Simulation summary

gas-phase reaction Ge(EtCp)2 → Ge(EtCp) + EtCp by a collision-limit estimate on ωB97M(2)//PBE0-D3(BJ) (remark: not checked against measurements) → log10 of an upper bound on the high-pressure rate constant in s⁻¹ (200 °C) -9.9, log10 of an upper bound on the high-pressure rate constant in s⁻¹ (300 °C) -4.5, log10 of an upper bound on the high-pressure rate constant in s⁻¹ (400 °C) -0.7